O₄Rb₄Ru [C2/m] by HSE06 hybrid DFT -> theoretical band-gap energy 1.95 eV
Al₂Ga₂N₃P [P3m1] by r²SCAN+SOC -> theoretical band-gap energy 0.00 eV
Cs₃F₄Fr₃H₂ [C2/m] by HSE06 hybrid DFT -> theoretical band-gap energy 3.86 eV
AgBi3O6 [P2/m] by MS-B86bl -> theoretical band-gap energy 0.79 eV
FeCo2Pt [P4/mmm] by HSE06 hybrid DFT -> theoretical band-gap energy 0.00 eV
InMgRhTi [F-43m] by MS1 -> theoretical band-gap energy 0.55 eV
PbBrI [R-3m], -2% biaxial strain in the (0001) plane by HSE06+D3 -> theoretical band-gap energy 2.77 eV
2H-molybdenum ditelluride, -1% uniaxial strain along [0001] by DFT-LDA -> theoretical band-gap energy 0.68 eV; vs experimental value: unstrained MoTe2 (P63/mmc): band gap = 1.0 eV (indirect, bulk)
SrAl2Ge2O8 [P-3] by DD-RSH-CAM -> theoretical band-gap energy 8.44 eV
O3-LiMoO₂, at 4 GPa by HSE12s -> theoretical band-gap energy 0.00 eV
Al₂B₂GaP₅ [Cm] by HISS -> theoretical band-gap energy 1.50 eV
AgSbSn [P4/nmm] by DFT (PBEsol) -> theoretical band-gap energy 0.00 eV